DFT results

Task: estimate the EAM (force field) result for Pt4NiAu (space group #123) (remark: without LO-TO splitting).
Answer: maximum zone-center phonon frequency (no LO-TO splitting) 229 cm-1

Q: What does r²SCAN give for ordered SnSe0.75Te0.25 (space group #166) (remark: without LO-TO splitting)?
A: The maximum zone-center phonon frequency (no LO-TO splitting) is 155 cm-1.

Task: estimate the PBEsol result for Sc2AgCu (space group Cmcm) (remark: without LO-TO splitting).
Answer: maximum zone-center phonon frequency (no LO-TO splitting) 240 cm-1

Task: estimate the HSE06 result for Sr6S5Se (space group #12) ((001)-plane biaxial strain: +2.25%) (remark: without LO-TO splitting).
Answer: maximum zone-center phonon frequency (no LO-TO splitting) 230 cm-1

Task: estimate the SevenNet-l3i5 (machine-learned potential) result for Ca2AlNO2 (space group #36) (remark: without LO-TO splitting).
Answer: maximum zone-center phonon frequency (no LO-TO splitting) 789 cm-1

Q: What does PBEsol give for MgGa2Se2Te2 (space group #5) ((100)-plane biaxial strain: +1%) (remark: without LO-TO splitting)?
A: The maximum zone-center phonon frequency (no LO-TO splitting) is 262 cm-1.

Q: What does SevenNet-0 (machine-learned potential) give for TaCu3 (space group #221) (keeping the VCu3 lattice) (remark: without LO-TO splitting)?
A: The maximum zone-center phonon frequency (no LO-TO splitting) is 271 cm-1.

Q: What does r2SCAN+D3(BJ) give for tetrachlorosilane (SiCl4) (space group #121) (remark: without LO-TO splitting)?
A: The maximum zone-center phonon frequency (no LO-TO splitting) is 593 cm-1.

Q: What does PET-OMAD-S (machine-learned potential) give for ordered InP0.25Sb0.75 (space group #160) (remark: without LO-TO splitting)?
A: The maximum zone-center phonon frequency (no LO-TO splitting) is 294 cm-1.

Task: estimate the PBEsol result for TaTiC (space group #8) (remark: without LO-TO splitting).
Answer: maximum zone-center phonon frequency (no LO-TO splitting) 709 cm-1

Task: estimate the PBEsol result for Mg4Cu2SnGe (space group P-6m2) (remark: without LO-TO splitting).
Answer: maximum zone-center phonon frequency (no LO-TO splitting) 282 cm-1

Q: What does LDA give for YSc2InN (space group #123) (remark: without LO-TO splitting)?
A: The maximum zone-center phonon frequency (no LO-TO splitting) is 500 cm-1.